otherwise clean 2×1-reconstructed Ge(001) under an in-plane strain of +1.5%, reaction SiH2Cl* → SiH2* + Cl* (decomposition of an adsorbed fragment; the group's Cl moves to a surface Ge atom that is three or more bonds from its site, and its Si atom bonds to a surface Ge atom that is two bonds from its site) at the two atoms of one dimer (Ge-SiH2Cl and Ge-Cl), 2.64 nm² slab cell by r2SCAN+rVV10 (remark: a state with two lone dangling bonds may have a lower, spin-polarized form) -> Cl-Ge bond length of the newly formed bond in the product 2.20 Å, Si-Ge bond length of the newly formed bond in the product 2.47 Å